{"compound": "AlN(0001) surface with three F atoms per four surface Al atoms", "system": "surface Al atom (bonded to 3 N, and to O of the adsorbate; 1.7 Å below the adsorbate-free surface's top heavy atom) beside intact adsorbed EtOH, adsorbed at a surface density of 1.00 × 10¹⁴ per cm²", "method": "HSE06 ΔSCF on r²SCAN+rVV10 geometries", "remark": "its lab check passed, but had no case like this; the slab has an unscreened polarization field; the slab's own field lowers the top's lines by roughly 0.55 eV against the substrate's; a bond of the surface opens", "Al 2p3/2 relative binding energy (substrate line set to zero) [eV]": 0.30}
{"compound": "α-Al₂O₃(0001) with mixed termination after chlorination, 5.1 terminal Cl and 5.1 bridging OH per square nanometre", "system": "surface Al atom (bonded to 3 O and Cl, and to O of the adsorbate; 1.9 Å below the adsorbate-free surface's top heavy atom; one of 2 alike) beside the adsorbed product of the step O-H* + Ti(OiPr)4 → O-Ti(OiPr)3* + iPrOH, adsorbed at a surface density of 0.73 × 10¹⁴ per cm²", "method": "r²SCAN ΔSCF on r²SCAN+rVV10 geometries", "remark": "its lab check passed, but had no case like this; the product may have lower forms", "Al 2p3/2 relative binding energy (substrate line set to zero) [eV]": 0.26, "Al 2p3/2 CLS in the initial-state approximation, relative to the substrate peak [eV]": 0.27, "Al 2p3/2 XPS shift due to final-state effects, measured from the substrate's own peak [eV]": -0.01}